Formula  Symmetry  Case  Method  Remark  Formation energy [eV per atom]
Ir$_{3}$Ni  No. 139  -  HSE06  doubtful: it includes the strain energy of another functional's geometry  0.09
La$_{3}$RhPt$_{2}$In$_{3}$  No. 189  -  HSE06  doubtful: it includes the strain energy of another functional's geometry  -1.06
La2NiGa6  Fm-3m  -  MACE-MPA-0 (machine-learned potential)  -  -0.61
Cs$_{2}$Tl$_{3}$Cl$_{5}$  No. 12  -  PET-OMat-S (machine-learned potential)  -  -1.54
Hf2ZrSn2S10  Cm  -  r2SCAN+rVV10  -  -1.32
Ag$_{2}$GeTe$_{3}$  No. 9  -  mBEEF  doubtful: it includes the strain energy of another functional's geometry  -0.15
Ti2InS  R3m  -  BEEF-vdW  doubtful: it includes the strain energy of another functional's geometry  -0.73
LaYScAlO$_{6}$  No. 146  -  GGA-PBEsol  -  -3.40
Sn$_{2}$S$_{3}$Te  No. 12  nanosheet, 1 layer thick  r2SCAN+D3(BJ)  -  -0.39
Pb3ZrTi2O9  Pm  -  TPSS  doubtful: it includes the strain energy of another functional's geometry  -2.41
TaNbS$_{4}$  No. 109  -  HSE06  -  -0.98
Ti2Au2Al3Ga  Fmmm  -  PET-MAD-S 1.6 (machine-learned potential)  -  -0.51
Ba$_{2}$Au$_{2}$SnAs  No. 187  -  r2SCAN+SOC  doubtful: it includes the strain energy of another functional's geometry  -0.93
Cu2Ni4Pd  Cm  -  MACE-MPA-0 (machine-learned potential)  -  0.03
Bi$_{2}$Si$_{3}$O$_{9}$  No. 176  -  r²SCAN  doubtful: it includes the strain energy of another functional's geometry  -2.48
Cr$_{2}$Pd$_{3}$Pt$_{5}$  No. 6  -  LDA  not the ground state; doubtful  -0.09